First-principles data

We ran r²SCAN on silver orthovanadate (P2$_1$2$_1$2$_1$, No. 19) and found that its incompressibility is 44 GPa.

We ran r²SCAN+rVV10 on the (110) Sr$_2$Sb surface (I4/mmm, No. 139) and found that its surface formation energy is 0.54 J m-2.

When ThFe (I4$_1$/amd, No. 141) is calculated with r²SCAN, the maximum on-site magnetic moment is 2.36 Bohr magnetons, the volume magnetization μ$_{0M}$ is 0.00 T, the magnitude of the spin polarisation of the Fermi-level density of states is 0.00 % and the magnetic energy difference ΔE = E$_{other}$ − E$_{FM}$ (lowest-energy other order) is -23.1 meV per magnetic atom.

When Ca4NiO5 (Pmn21) is calculated with r²SCAN+U, the density ρ is 3.89 g/cm³ and the ΔE vs. competing phases is 53 meV per atom.